Simulation summary

Within PET-MAD-S 1.6 (machine-learned potential), Ge-site Si (SiGe) in skutterudite SrPt4Ge12 (1 in every 24 substituted) is found to have a ΔE_sub of -0.1 eV.